First-principles data

r²SCAN shifted to the HSE06 gap gives hexagonal BaZnSiO4 (space group P63, No. 173) a no(589 nm) of 1.72 and a n (E ∥ c, λ = 589 nm) of 1.71.

r²SCAN+rVV10 shifted to the HSE06 gap predicts that PbFCl-type EuIF has a no(589 nm) of 2.00 and a n (E ∥ c, λ = 589 nm) of 1.92.